Simulation summary

Crystal & Functional & Remark & Result \\
\hline
Nd$_{0.6}$Al$_{0.4}$O$_{1.5}$–InAlAs$_{2}$ interface & dielectric-dependent PBE0 & a learned potential made the glass; this method failed its lab check; 4f levels left out & computed E$_{g}$ (insulator) 5.826 eV \\
crystalline Ag$_{3}$Ni/Al$_{2}$O$_{3}$ gate stack, with 4.5 interfacial O atoms per nm² & r2SCAN with HSE06 band edges & a learned potential made the glass; doubtful & p-type Schottky barrier 2.637 eV \\